Calculated properties

- CaHf3O7 (R-3m, rhombohedral): r2SCAN meta-GGA magnetization M 0.0 Bohr magnetons per atom